Computed values

According to r²SCAN+U+rVV10, monoclinic Ni₂TeO₃Cl₂ (No. 11) has an E_above_hull of 18 meV/atom, a mass per unit volume of 4.69 g/cm³ and a formation energy per atom including spin-orbit coupling of -1.125 eV atom⁻¹.
According to r2SCAN, SrSbO2Cl (Cmcm) has an E_above_hull of 0.0 meV/atom, an E_coh per atom of 4.58 eV atom⁻¹, a mass per unit volume of 4.89 g/cm³ and a formation energy per atom including spin-orbit coupling of -2.312 eV atom⁻¹.
According to r2SCAN, monoclinic Tm₂HoNa₃S₆ (No. 12) (remark: 4f levels left out) has an E_above_hull of 0.0 meV/atom and a mass per unit volume of 4.80 g/cm³.
According to r²SCAN+U, trigonal UCaNaBr₆ (No. 163) has an E_above_hull of 22 meV/atom and a mass per unit volume of 4.18 g/cm³.